{"compound": "N at the O site near the SiO2-on-Al0.25Ga0.75N polar-face interfaces", "system": "2.5 Å deep in a-SiO2 on N-face Al0.25Ga0.75N (000-1), interface 2, 2 Si neighbours", "method": "r²SCAN", "remark": "one site in one model; the same calculation in HSE06 missed its lab check", "transition level above valence band of Al0.25Ga0.75N (+1/0) [eV]": 0.60, "transition level above valence band of Al0.25Ga0.75N (0/-1) [eV]": 1.82}
{"compound": "a Ga dangling bond (backed by three N) with Mg in place of the Ga near the interface of Si3N4 on the polar faces of Al0.25Ga0.75N", "system": "0.6 Å into the Al0.25Ga0.75N from interface 1, the metal face, (0001), of Al0.25Ga0.75N against Si3N4", "method": "TASK", "remark": "one site in one model; a metastable level in HSE06; the same calculation in HSE06 missed its lab check", "transition level above valence band of Al0.25Ga0.75N (0/-1) [eV]": 3.34}